At the HSE06 hybrid DFT level, the V_N–Mn_Ga center in wurtzite GaN (charge -1, spin 2, about C1 symmetry, nucleus: N with 4 Ga at 1.92 to 1.96 Å, 3.64 Å from the atom with the most spin) (remark: may be spin-contaminated) shows a nitrogen-14 hyperfine interaction tensor eigenvalue closest to zero of -3.93 MHz, a ¹⁴N A-tensor eigenvalue of intermediate magnitude of -4.12 MHz, a ¹⁴N HFC tensor principal value of greatest magnitude of -4.68 MHz and a core-polarization contribution to the ¹⁴N isotropic hyperfine coupling constant of 0.17 MHz.

At the HSE06 hybrid DFT level, the V_B–C_B center in hexagonal BN (at the measured lattice, charge 0, spin 1, about Cs symmetry, nucleus: N with 2 B at 1.40 Å, with the most spin) (remark: not fully relaxed) shows a nitrogen-14 hyperfine interaction tensor eigenvalue closest to zero of 23.6 MHz, a ¹⁴N A-tensor eigenvalue of intermediate magnitude of 25.5 MHz, a ¹⁴N HFC tensor principal value of greatest magnitude of 83.2 MHz and a core-polarization contribution to the ¹⁴N isotropic hyperfine coupling constant of -19.4 MHz.

According to HSE06 hybrid DFT, the H_i–Zn_Al center in w-AlN (charge +1, spin 1/2, about Cs symmetry, nucleus: N with 3 Al at 1.86 to 1.90 Å and 1 Zn at 1.89 Å, 3.35 Å from the atom with the most spin, mean of 2 alike) has a nitrogen-14 hyperfine interaction tensor eigenvalue closest to zero of -3.16 MHz, a ¹⁴N A-tensor eigenvalue of intermediate magnitude of -3.19 MHz, a ¹⁴N HFC tensor principal value of greatest magnitude of 14.4 MHz and a core-polarization contribution to the ¹⁴N isotropic hyperfine coupling constant of -5.86 MHz.